Calculations on SrMgIn₂Zn₂ in P3̄m1 with PET-OMAD-S (machine-learned potential) yield a compression modulus of 42 GPa.
With DFT (PBEsol), we obtain for RuIrNiAl₃ in P3m1 (on the lattice of RuCoNiAl3) a density of states within about 0.2 eV of the Fermi energy of 0.411 states/eV per atom, a free-carrier plasma energy averaged over all directions of 4.702 eV, an in-plane Drude plasma frequency of 4.695 eV, a c-axis Drude plasma frequency of 4.715 eV, a ρ_0λ averaged over transport directions of 13.62 10⁻¹⁶ Ω m² and a (ρλ)_ab of 13.26 10⁻¹⁶ Ω m².
Calculations on RuAsTe in P2₁/c (+5.4% shear strain between [100] and [010]) with RS-DDH yield a theoretical electronic band gap of 1.24 eV.
With DFT (PBEsol), we obtain for Al₆PAs₅ in P4̄m2 a shear sound speed (polycrystalline) of 3.402 km s⁻¹ and a Θ_D (elastic) of 399.7 K.